- t-phase ZrO2 (P42/nmc) doped with 12.5% V (cation-site basis) and 6.25% N (anion-site basis), cell and ions relaxed to zero stress, single Zr28V4O60N4 SQS cell: r²SCAN+rVV10 (remark: not checked against measurements; the tetragonal cell is distorted, and is tetragonal only on average) mean electronic dielectric constant 5.49
- dissociation of rearranged MoSF4⁺ into MoSF3⁺ and F in the gas phase: ωB97M-V//ωB97X-D3(BJ) (remark: not checked against measurements; unsure, as CCSD(T) disagrees) 0 K dissociation energy 2.13 eV
- cubic indium oxide, In-site Ni (NiIn), charge 0, spin 1/2, on the In site with 6 O at a mean 2.18 Å, about Ci symmetry, nucleus: In with 6 O at 2.14 to 2.27 Å, 3.3 Å from the atom with the most spin, mean of 2 alike: PBEsol on HSE06 geometries indium-115 quadrupole coupling constant eQV_zz/h 157 MHz, N↑ − N↓ in the atom's Voronoi cell 0.000 electrons
- (110) BCC Ta/(111) FCC Cu stack, intermixed interface with ~50% of atoms randomly swapped between its two planes, lowest-energy of 3 small models, bottom crystal first, 10:14 matched surface cells, up to 1.6% strain, close-packed rows mutually rotated by 9°: r2SCAN (remark: this method missed its lab check; the mixing is imposed, and needn't be stable) work of adhesion between Ta (bottom) and Cu (top), including the demixing energy 2.61 J m-2
- gas-phase dissociative electron attachment e⁻ + Ga(MeCp)Me2 → GaMe2⁻ + MeCp: r²SCAN-D4//ωB97X-D3(BJ) (remark: not checked against measurements) thermodynamic threshold energy at 0 K 1.87 eV
- the gas-phase reaction Sc(Me-amd)Cp2 → Sc(CH3)Cp2 + CH3NCNCH3, Me-amd: N,N'-dimethylacetamidinate: ωB97M(2)//PBE0-D3(BJ) (remark: not checked against measurements) ΔrH(298 K) 303.8 kJ mol⁻¹
- gas-phase ion-pair formation e⁻ + SbH2(OiPr) → SbH2⁻ + OiPr⁺ (rearranged) + e⁻: r²SCAN-D4//ωB97X-D3(BJ) (remark: not checked against measurements) thermodynamic threshold energy at 0 K 6.97 eV
- low-density amorphous InGaZnO4 (5.24 g/cm³), O atom (bonded to 2 In, 1 Ga and 1 Zn; to 2 In and 1 Ga without the defect; 3.64 Å from the defect) at an O vacancy holding two H (charge +2; as one H on metal and a hydroxyl; the missing O was bonded to 2 Ga and 2 Zn; nearest metals Ga at 1.8 Å, Ga at 1.9 Å, Zn at 2.6 Å, Zn at 3.4 Å and Zn at 3.6 Å): r2SCAN (remark: such values missed their lab check; a learned potential made the glass; includes a lasting rearrangement of the glass) ¹⁷O quadrupole coupling C_Q (eQV_zz/h) -3.66 MHz, η (EFG) 0.74
- otherwise clean AlN(11-20), reaction NH2* → NH* + H* (decomposition of an adsorbed fragment; the group's H moves to a surface N atom that is three or more bonds from its site, and its N atom bonds to a surface Al atom that is two bonds from its site) at two bonded surface atoms (Al-NH2 and N-H), cell area 1.07 nm²: transition-state theory on rev-vdW-DF2//r²SCAN+rVV10 (remark: r2SCAN+rVV10 missed its lab check on barriers) log_10 of the elementary rate constant k in s⁻¹ for passage over the barrier at T = 1100 °C 6.8, log_10 of the elementary rate constant k in s⁻¹ for passage over the barrier at T = 1350 °C 7.7, log_10 of the elementary rate constant k in s⁻¹ for passage over the barrier at T = 1600 °C 8.4
- amorphous In-Ga-Zn-O (In:Ga:Zn = 1:4:1), O atom (bonded to 2 Ga and 1 Zn; 3.28 Å from the defect) (the lower in coupling of 2 such) at interstitial H (charge -1; as a hydroxyl; nearest metals Ga at 2.4 Å, Zn at 2.5 Å, Zn at 2.5 Å, Ga at 2.8 Å and In at 3.0 Å): r2SCAN (remark: such values missed their lab check; a learned potential made the glass; it may ionize in a larger cell; metals trap two of the electrons, and in HSE06 such forms are almost never as stable as charge +1; the sign means little, as η is near 1) ¹⁷O quadrupole coupling C_Q (eQV_zz/h) -4.45 MHz, η (EFG) 0.96
- a bilayer of α-In2Se3 (fourfold side down) on α-In2Se3 (fourfold side up) in AcBbA BcCaB stacking, under a vertical pressure of 4 GPa, sites lettered from the bottom, anions in capitals: rev-vdW-DF2 (remark: not checked against measurements; a layer's own planes slip at some shifts, so it may keep its form only by symmetry) VB edge position relative to E_vac on the upper side -6.559 eV, EC − E_vac,top -6.070 eV
- Pca2_1 HfO2 (001) slab in vacuum (6 cation layers), c as polar axis, positive polar surface decorated with F⁻ and negative one with H⁺, areal density 1 per 26 Å² each: HSE06 on r²SCAN+rVV10 geometries (remark: not checked against measurements; sensitive to the arrangement of H) vacuum level of the positively polarized surface relative to the negatively polarized surface -0.02 eV
- electron ionization of gaseous As(CF3)2 with neutral loss of As(CF3) to leave CF3⁺ and 2 free electrons: r²SCAN-D4//ωB97X-D3(BJ) (remark: not checked against measurements) thermodynamic threshold energy at 0 K 11.49 eV
- amorphous indium zinc oxide with an atomic In:Zn ratio of 1:1, O atom (bonded to 2 In and 2 Zn; 2.84 Å from the defect) at interstitial H (charge -1; as H on metal; nearest metals Zn at 1.8 Å, In at 1.9 Å, Zn at 2.0 Å, Zn at 3.0 Å and In at 3.1 Å): r2SCAN (remark: such values missed their lab check; a learned potential made the glass; it may ionize in a larger cell; usually not the lowest form at this charge) ¹⁷O quadrupole coupling C_Q (eQV_zz/h) 2.43 MHz, η (EFG) 0.44
- In-doped layered hexagonal Al0.67Sc0.33N (2.08% of cation sites, layers held flat), cell and ions relaxed to zero stress, single Al31Sc16InN48 SQS cell: PBEsol (remark: not checked against measurements) unit-cell edge length a 3.444 Å, c lattice parameter 4.282 Å
- RhO(CH2CHCH2)(ads) on Rh(111): optB88-vdW//rev-vdW-DF2 (remark: the same calculation in rev-vdW-DF2 missed its lab check) E_f (vs. Rh(s), CH4(g), H2O(g), H2(g)) 3.19 eV
- non-defective In–O linkage near the a-SiO2/a-InGaZnO4 heterointerface (model 2), 0.4 Å into the amorphous SiO2 from interface 1, total charge 0, reaction: among the atoms of In-O + H2, a step that breaks H-H and forms In-H and O-H: HSE06 (remark: one path at one site in one model; a more direct path may be much lower; not checked against measurements) activation energy of the forward reaction 1.57 eV, Ea,rev 0.33 eV
- diffusion of the Ti vacancy along the metastable form of the coincidence interface of C54 TiSi2(001) with N-terminated wurtzite AlN(000-1), 4 surface cells matched to 9, twisted by 0.1°, AlN under 2.5% and 1.9% strain, shortest axis taken as a and longest as c: PBEsol (remark: the same calculation in r2SCAN missed its lab check; an idealized interface; the clean interface may be only metastable) defect segregation energy with respect to bulk TiSi2 (negative = bound) -2.39 eV
- the reaction CCHCHC(C)C* → CCHCHCC* + C* on Ru(0001): harmonic transition-state theory on rev-vdW-DF2 (remark: this method missed its lab check on barriers) log10 of the rate constant of the forward reaction in s⁻¹ at 200 °C 3.9, log10 of the rate constant of the forward reaction in s⁻¹ at 300 °C 5.6, log10 of the rate constant of the forward reaction in s⁻¹ at 400 °C 6.8, base-10 logarithm of the per-site reverse rate constant in s⁻¹ at 300 °C and unit coverages 3.0
- rhombohedral LaAlO3 (R-3c), interstitial H next to interstitial H, in its lowest form at each charge: HSE06 (remark: rough, as the host's stress is far from linear; not checked against measurements) ΔE_form at ε_vol = -1.5% (hydrostatic), q = +2, EF at VBM 154 meV, ΔE_form at ε_vol = +1.5% (hydrostatic), q = +2, EF at VBM -153 meV, change in defect formation energy at +2% biaxial strain in the (001) plane for charge state +2, with the Fermi level at the VBM -204 meV, change in defect formation energy at +1% strain under uniaxial stress along [100] for charge state +2, most favorable orientation, Fermi level at the VBM -19 meV
- H abstraction from adsorbed SiHOC(CH3)(CHC(CH3)(O)), giving SiOC(CH3)(CHC(CH3)(O))* + H*, on Ni/Si-terminated NiSi(111): harmonic transition-state theory on r²SCAN+rVV10//rev-vdW-DF2 (remark: the same calculation in rev-vdW-DF2 missed its lab check on barriers; the surface itself rearranges; the saddle has no imaginary mode on a rigid slab; the saddle is mainly another motion than the bond's breaking) base-10 logarithm of the per-site reverse rate constant in s⁻¹ at 300 °C and unit coverages 4.1
- SiH2Cl2 bound to hydroxylated α-Al2O3(0001), areal density of bridging OH 15.3/nm², intact molecule, surface coverage 0.73 nm^-2: RPA+rSE@PBEsol//r²SCAN+rVV10 (remark: not checked against measurements; probably bound too strongly, as single excitations are large; a bond of the surface opens) adsorption energy (negative if bound) -0.42 eV
- amorphous gallium zinc oxide with an atomic Ga:Zn ratio of 5:1, Ga atom (bonded to 4 O; 2.95 Å from the defect) at an O vacancy holding one H (charge +1; as H on metal; the missing O was bonded to 2 Ga and 1 Zn; nearest metals Ga at 1.9 Å, Ga at 2.0 Å, Ga at 3.2 Å, Ga at 3.3 Å and Zn at 3.5 Å): LAK on r²SCAN geometries (remark: such values missed their lab check; a learned potential made the glass) ⁷¹Ga NMR quadrupolar coupling parameter C_Q -10.3 MHz
- hydroxylated monoclinic ZrO2(-111), with 4.5 bridging OH per nm², surface Zr atom (bonded to 6 O, and to O of the adsorbate; 1.5 Å below the adsorbate-free surface's top heavy atom; one of 2 alike) beside reacted hexafluoroacetylacetone (enol) (split into C5HF6O2 (on Zr) and H (on O)), coverage 0.75 per nm²: r²SCAN+rVV10 (remark: other products may be lower) d_min(Zr–O) 2.05 Å, maximum Zr–O bond length 2.29 Å, Zr–O(ads) bond length 2.39 Å
- bare Mo(110) surface, C atom (bonded to 3 H and Si, and to Mo of the surface; one of 2 alike) of intact adsorbed SiMe3(NHSiMe3), surface coverage 0.89 nm⁻²: r²SCAN ΔSCF on r²SCAN+rVV10 geometries (remark: its lab check passed, but had no case like this) binding energy of the C 1s photoemission line (zero at the Fermi level, calibrated using one measured line) 284.08 eV
- gas-phase bond fission of YCl2I yielding YCl2 + I: ωB97M-V//ωB97X-D3(BJ) (remark: not checked against measurements) bond dissociation energy D_0 3.81 eV
- low quartz (silica), F–vacancy defect pair (FO–VO), charge -1, atom: Si with 3 O at 1.68 to 1.75 Å, 1 F at 1.72 Å and 1 Si at 2.37 Å, 1.2 Å from the defect: PBEsol ΔSCF on r²SCAN geometries (remark: such values missed their lab check; the frozen core may make Si's shifts 10 to 20% too large) Si 2p core-level binding energy shift from the defect-free crystal -1.92 eV
- gas-phase bond fission of RuO2H yielding Ru(O)H + O: PBE0-D3(BJ)//ωB97X-D3(BJ) (remark: not checked against measurements) bond dissociation energy D_0 4.89 eV
- amorphous In-Ga-Zn oxide (In:Ga:Zn = 1:3:6), O atom (bonded to 2 Ga and 1 Zn; 2.44 Å from the defect) at interstitial H (charge -1; as H on metal; nearest metals Ga at 1.7 Å, Zn at 1.8 Å, Ga at 2.2 Å, Ga at 2.6 Å and In at 3.5 Å): r2SCAN (remark: such values missed their lab check; a learned potential made the glass; usually not the lowest form at this charge; the sign means little, as η is near 1) ¹⁷O quadrupole coupling C_Q (eQV_zz/h) 4.39 MHz, η (EFG) 0.94
- Ni4Sn2Sr (I4/mcm, No. 140), r²SCAN geometry: r2SCAN mean Fermi velocity vF 3.53 ×10⁵ m/s
- Ruddlesden-Popper Sr3Ti2O7 with 1 K for Sr and 1 Ta for Ti in 2 formula units, lowest arrangement found, stress-free, space group Amm2, the ideal Ruddlesden-Popper cell's axes a ≤ b, single domain at 0 K and fixed strain: PBEsol (remark: the same calculation in r2SCAN+rVV10 missed its lab check; a very soft mode makes the permittivity uncertain along one axis; the cell is polar, so this may be a frozen ferroelectric's response; its symmetry isn't settled) orientationally averaged static dielectric constant 153, static dielectric constant ε0 in the a direction 219, static dielectric tensor component εbb 219, static permittivity parallel to the c axis 22.3
- the reaction cyclo[C(CH2CH3)(SiCl3)CHCHCHCH]* → (EtCp)* + SiCl3* on Ni-terminated δ-Ni2Si(100) (axes b < a < c): harmonic transition-state theory on RPBE//rev-vdW-DF2 (remark: only an estimate, as no saddle converged) log10 of the rate constant of the forward reaction in s⁻¹ at 200 °C 1.8, log10 of the rate constant of the forward reaction in s⁻¹ at 300 °C 4.0, log10 of the rate constant of the forward reaction in s⁻¹ at 400 °C 5.6, base-10 logarithm of the per-site reverse rate constant in s⁻¹ at 300 °C and unit coverages -6.1, log10 of the reactive sticking probability at 300 °C -12.3